First-principles data

With r2SCAN, we obtain for InP2O2N3 (space group Cm) a bulk modulus K of 152 GPa.

With r2SCAN+U, we obtain for Bi3Fe5O12 garnet a bulk modulus K of 135 GPa.

Calculations on Al2TeO6 (space group Pnma) with r2SCAN yield a bulk modulus K of 137 GPa.

Calculations on Pt5Cu (space group I4/mmm) with PBEsol yield a bulk modulus K of 270 GPa.

Calculations on monoclinic PbCu4Au3O12 (space group P2) with r2SCAN yield a bulk modulus K of 134 GPa.

Calculations on tetragonal KGaTiO4 (space group I-4) with r2SCAN yield a bulk modulus K of 39 GPa.

With r2SCAN+rVV10, we obtain for rhombohedral Mg3GeTe (space group R-3m) a bulk modulus K of 31 GPa.

With r2SCAN+D4, we obtain for orthorhombic yttrium oxycarbonate (space group Cmcm) a bulk modulus K of 137 GPa.

Calculations on ZrMo3O8 (space group P-3m1) with r2SCAN yield a bulk modulus K of 208 GPa.

With r2SCAN, we obtain for tetragonal ScNi2P2 (space group I4/mmm) a bulk modulus K of 170 GPa.

Calculations on orthorhombic NiCuSb2 (space group Pnnm) with r2SCAN yield a bulk modulus K of 107 GPa.

Calculations on tetragonal Ga2Zr7N7 (space group P4/nmm) with r2SCAN yield a bulk modulus K of 190 GPa.